Calculated properties

MoSi2(110)/Si(111) interface / HSE06 (remark: an idealized interface; the same calculation in r2SCAN failed its lab check) / electron Schottky barrier height 0.44 eV / Schottky barrier height to p-type material, φ_Bp 0.71 eV
P41212 TeO2(101) with a P63/mmc Hf3Al3C5(0001) overlayer / r²SCAN+rVV10 with HSE06 band edges (remark: this method failed a lab check: a barrier's change between two metals on one substrate) / Φ_Bn 0.67 eV / Φ_Bp 3.46 eV